m-HfO2 (110) slab in vacuum (P21/c, 8 cation layers), with 2 adsorbed H2O per face in a 38 Å² surface unit cell by one-shot HSE06 on r²SCAN+rVV10 orbitals and geometries (remark: the same calculation in r2SCAN+rVV10 missed its lab check) -> surface energy γ (mean of both faces, relative to the crystal and free H2O at 0 K) 0.18 J/m², ΔE per adsorbed H2O with respect to the clean film (negative when adsorption is favored) -1.576 eV
unsupported 8-cation-layer (011) slab cleaved from ferroelectric o-ZrO2 (Pca21), polarization along c, 1 OH⁻ adsorbed on the positive surface and 1 H⁺ on the negative surface per 38 Å² cell by r²SCAN+rVV10 (remark: not checked against measurements) -> surface energy γ (mean of both faces, relative to the crystal and free H2O at 0 K) 1.34 J/m², energy with respect to the bulk monoclinic (P21/c) phase and isolated H2O at 0 K 430.0 meV per cation, E_rel of the parent crystal (reference: bulk monoclinic P21/c) 34.8 meV per cation
m-Hf0.5Zr0.5O2 (-111) slab in vacuum (P21/c, 5 cation layers), Hf/Zr alternating plane by plane, 2×1 in-plane cell, unpassivated by r²SCAN on r²SCAN+rVV10 geometries (remark: not checked against measurements) -> surface energy γ (mean of both faces) 1.20 J/m², E_rel (reference: bulk monoclinic P21/c) 328.5 meV per cation, absolute value of the vacuum-level discontinuity across the film 0.00 eV